First-principles data

Crystal	Functional	Remark	Work of separation [J/m²]
cubic CoAl(110) on cubic Lu2O3(110)	r2SCAN+rVV10	this method failed a lab check: work of separation	1.34